Computed values

Task: estimate the r²SCAN result for Mo impurity at the Σ9 (114)[1-10] symmetric tilt grain boundary in face-centered cubic Rh (Rh substitutional site, 3.4 Å off the boundary plane, 1 solute/1.23 nm²) (remark: this method missed its lab check).
Answer: ΔE_seg (bulk Rh substitutional reference, negative = exothermic segregation) -0.10 eV